Calculated properties

- α-Al₂O₃, Zr–H complex (Zr_{Al}–Hᵢ), charge -2, spin 1, about C3 symmetry, nucleus: Al with 6 O at 1.84 to 1.98 Å, 4.77 Å from the atom with the most spin, mean of 3 alike: DD-PBE0 on HSE06 geometries (remark: the sign means little, as η is near 1) e²qQ/h of ²⁷Al 2.36 MHz
- wurtzite AlN (P63mc), Ca on Al's site next to Ga on Al's site, charge +1, spin 1, about C1 symmetry, nucleus: Al with 4 N at 1.86 to 1.91 Å, 5.27 Å from the atom with the most spin: HSE06 e²qQ/h of ²⁷Al 6.58 MHz, quadrupolar asymmetry parameter η_Q 0.51, N↑ − N↓ in the atom's Voronoi cell -0.004 electrons, N_s↑ − N_s↓ in the atom's PAW sphere -0.003 electrons, p-orbital spin population in the atom's PAW sphere -0.006 electrons, d-projected spin magnetization within the atom's PAW sphere 0.003 electrons